Simulation summary

We ran r²SCAN+rVV10 on the (001) surface of CrRu3 (Pmmn) (4.6 Å film) and found that its DOS near E_F (about ±0.2 eV) is 1.223 states/eV per atom.
When Se replacing B in Ta₃B₂ (P4/mbm) (sublattice concentration 1/12) is calculated with r²SCAN+SOC (remark: doubtful: it includes the strain energy of another functional's geometry), the substitution energy E_sub is 2.29 eV.
When InGaAl₂N₄ (Amm2) is calculated with DFT-r2SCAN, the cell parameter a is 3.218 Å, the cell length b is 6.457 Å and the lattice parameter c is 9.133 Å.
When TaTi₄C₅ (I4/m) is calculated with PET-OMat-S (machine-learned potential), the formation energy from the elements is -0.88 eV/atom.
We ran AM05 on GeSi₇C₇Sn (P3m1) and found that its DOS near E_F (about ±0.4 eV) is 0.134 states/eV per atom.
When a (11-20) film of LiCeCu2P2 (about 8 Å thick, with La for the outermost Ce) is calculated with DFT-PBEsol, the DOS near E_F (about ±0.2 eV) is 0.771 states/eV per atom, the spin polarization around the Fermi energy is 68.75 % and the largest local spin magnetic moment μ_spin is 0.597 μ_B.
We ran SCAN+rVV10 on Rh₃Sn(111) surface (Pm3̄m) (thickness t = 9.0 Å) and found that its work function Φ is 4.77 eV.
We ran DFT-PBEsol on CoIn₂(100) surface (Fddd) (thickness t = 5.2 Å) and found that its calculated electronic band gap is 0.00 eV.